Simulation summary

formula & symmetry & system & method & remark & result \\
\hline
Ru2Si & Pnma & isolated 0.2 nm thick (010) slab, 1-atomic-layer slab, [100] transport direction, 300 K & r2SCAN & not checked against measurements; magnetic here, unlike the bulk, perhaps spuriously & G_ball/W (ΔEF = -0.2 eV) 3.07 G₀/nm; G_ball/W (ΔEF = -0.1 eV) 2.52 G₀/nm; G_ball/W (ΔEF = +0.1 eV) 3.24 G₀/nm; G_ball/W (ΔEF = +0.2 eV) 3.34 G₀/nm \\
NbSi2 & P6222 & free-standing 1.62 nm thick (10-10) film, 23 atomic layers, both faces Si-terminated and cut 0.66 Å above the next Si layer, 300 K, current along [0001] & r2SCAN & not checked against measurements & G_ball/W (ΔEF = -0.2 eV) 4.57 G₀/nm; G_ball/W (ΔEF = -0.1 eV) 4.53 G₀/nm; G_ball/W (ΔEF = +0.1 eV) 5.19 G₀/nm; G_ball/W (ΔEF = +0.2 eV) 4.10 G₀/nm \\
TiSi2 & Fddd & isolated 1.24 nm thick (010) slab, a the smallest lattice constant and c the largest, thickness 18 atomic layers, Si outermost on each face with the cut 0.72 Å above the next Ti layer, ordered one-sided adsorption of 4.9 H atoms per square nanometer on top, conduction parallel to [100] at 300 K & r2SCAN & not checked against measurements & G_ball/W (ΔEF = -0.2 eV) 8.43 G₀/nm; G_ball/W (ΔEF = -0.1 eV) 7.97 G₀/nm; G_ball/W (ΔEF = +0.1 eV) 7.48 G₀/nm; G_ball/W (ΔEF = +0.2 eV) 7.11 G₀/nm \\
Os2Al3 & I4/mmm & isolated 2.2 nm thick (110) slab, conduction along [1-10] at 300 K, 10 atomic planes thick & PBEsol on rescaled r2SCAN geometries & not checked against measurements & G_ball/W (ΔEF = -0.2 eV) 17.0 G₀/nm; G_ball/W (ΔEF = -0.1 eV) 15.8 G₀/nm; G_ball/W (ΔEF = +0.1 eV) 11.5 G₀/nm; G_ball/W (ΔEF = +0.2 eV) 10.1 G₀/nm \\
Ni & Fm-3m & isolated 1.8 nm thick (111) slab, conduction along [1-21] at 300 K, 9 atomic planes thick & RPBE on rescaled PBEsol geometries & not checked against measurements & G_ball/W 34.2 G₀/nm; specific ballistic conductance Gb/A 1.44 ×10¹⁵ S/m²; area-normalized ballistic conductance relative to bulk 0.829; electrical conductivity normalized to the bulk value for the same constant relaxation time 0.848; percentage of ballistic conductance carried by majority-spin electrons 33 % \\
HfN & Fm-3m & isolated 1.17 nm thick (111) slab, 9 atomic layers thick, Hf-terminated top and bottom, current in the [1-21] direction at 300 K & PBEsol on rescaled r2SCAN geometries & not checked against measurements; functionals differ widely on its moments; another spin state competes & G_ball/W 14.4 G₀/nm; specific ballistic conductance Gb/A 0.957 ×10¹⁵ S/m²; area-normalized ballistic conductance relative to bulk 0.815; electrical conductivity normalized to the bulk value for the same constant relaxation time 0.272 \\
Ni2Si & Pnma & isolated 1.75 nm thick (001) slab, atomic layers: 30, termination: Ni on Si (both faces), unrelaxed first interlayer spacing: 0.64 Å, temperature: 300 K, current direction: [010] & r2SCAN & not checked against measurements & G_ball/W 12.5 G₀/nm; specific ballistic conductance Gb/A 0.553 ×10¹⁵ S/m²; area-normalized ballistic conductance relative to bulk 0.849; electrical conductivity normalized to the bulk value for the same constant relaxation time 0.700 \\
TaC & Fm-3m & free-standing 0.47 nm thick (110) film, 3 atomic layers, 300 K, current along [1-10] & PBEsol on rescaled r2SCAN geometries & not checked against measurements & G_ball/W 6.23 G₀/nm; specific ballistic conductance Gb/A 1.02 ×10¹⁵ S/m²; area-normalized ballistic conductance relative to bulk 0.946; electrical conductivity normalized to the bulk value for the same constant relaxation time 0.575; percentage of ballistic conductance carried by majority-spin electrons 52 % \\
Co & Fm-3m & isolated 2.94 nm thick (100) slab, conduction along [011] at 300 K, 17 atomic planes thick & r2SCAN on rescaled PBEsol geometries & not checked against measurements; a lower magnetic state may have been missed & G_ball/W 47.6 G₀/nm; specific ballistic conductance Gb/A 1.23 ×10¹⁵ S/m²; area-normalized ballistic conductance relative to bulk 0.950; electrical conductivity normalized to the bulk value for the same constant relaxation time 0.905; percentage of ballistic conductance carried by majority-spin electrons 46 % \\
RuSi & Pm-3m & isolated 1.86 nm thick (110) slab, conduction along [001] at 300 K, 9 atomic planes thick & RPBE on rescaled r2SCAN geometries & not checked against measurements & G_ball/W (ΔEF = -0.2 eV) 16.1 G₀/nm; G_ball/W (ΔEF = -0.1 eV) 16.5 G₀/nm; G_ball/W (ΔEF = +0.1 eV) 15.2 G₀/nm; G_ball/W (ΔEF = +0.2 eV) 13.4 G₀/nm \\
NbP & I4_1md & isolated 0.67 nm thick (100) slab, 4 layers of atoms, upper face decorated with ordered oxygen adatoms (2.6 nm⁻²), J ∥ [001], T = 300 K & r2SCAN & not checked against measurements; magnetic here, unlike the bulk, perhaps spuriously; functionals differ widely on its moments & G_ball/W 2.04 G₀/nm; specific ballistic conductance Gb/A 0.236 ×10¹⁵ S/m²; area-normalized ballistic conductance relative to bulk 9.31; electrical conductivity normalized to the bulk value for the same constant relaxation time 7.98; percentage of ballistic conductance carried by majority-spin electrons 54 %; G_bal/G_bal,clean along the same crystal direction 0.853 \\
Ru & P63/mmc & free-standing 0.68 nm thick (11-20) film, 5 atomic layers, with 5 Cl atoms/nm² adsorbed in an ordered layer on the top face, 300 K, current along [1-100] & PBEsol on rescaled r2SCAN geometries & not checked against measurements; functionals differ widely on its moments & G_ball/W (ΔEF = -0.2 eV) 6.62 G₀/nm; G_ball/W (ΔEF = -0.1 eV) 6.41 G₀/nm; G_ball/W (ΔEF = +0.1 eV) 6.07 G₀/nm; G_ball/W (ΔEF = +0.2 eV) 6.50 G₀/nm \\
ScAl & Pm-3m & isolated 1.91 nm thick (110) slab, conduction along [001] at 300 K, 8 atomic planes thick & PBEsol on rescaled r2SCAN geometries & not checked against measurements & G_ball/W 9.55 G₀/nm; specific ballistic conductance Gb/A 0.391 ×10¹⁵ S/m²; area-normalized ballistic conductance relative to bulk 1.05; electrical conductivity normalized to the bulk value for the same constant relaxation time 0.918 \\
WSi2 & I4/mmm & isolated 1.14 nm thick (110) slab, 5 layers of atoms, upper face decorated with ordered chlorine adatoms (5.6 nm⁻²), J ∥ [1-1-1], T = 300 K & r2SCAN & not checked against measurements & G_ball/W 6.62 G₀/nm; specific ballistic conductance Gb/A 0.451 ×10¹⁵ S/m²; area-normalized ballistic conductance relative to bulk 2.96; electrical conductivity normalized to the bulk value for the same constant relaxation time 1.47; G_bal/G_bal,clean along the same crystal direction 1.12 \\
Al3Zr & I4/mmm & isolated 3.66 nm thick (001) slab, D0_23, 25-layer slab, both surfaces Al-terminated, cut 2.14 Å above the underlying Al/Zr layer, T = 300 K, transport along [010] & PBEsol + non-self-consistent spin-orbit coupling on rescaled r2SCAN geometries & not checked against measurements & G_ball/W 21.1 G₀/nm; specific ballistic conductance Gb/A 0.448 ×10¹⁵ S/m²; area-normalized ballistic conductance relative to bulk 1.02; electrical conductivity normalized to the bulk value for the same constant relaxation time 0.943 \\
Pd2Al3 & P-3m1 & isolated 3.1 nm thick (0001) slab, atomic layers: 30, termination: Al on Pd (both faces), unrelaxed first interlayer spacing: 1.02 Å, temperature: 300 K, current direction: [1-100] & PBEsol on rescaled r2SCAN geometries & not checked against measurements & G_ball/W (ΔEF = -0.2 eV) 22.7 G₀/nm; G_ball/W (ΔEF = -0.1 eV) 22.9 G₀/nm; G_ball/W (ΔEF = +0.1 eV) 20.2 G₀/nm; G_ball/W (ΔEF = +0.2 eV) 20.4 G₀/nm \\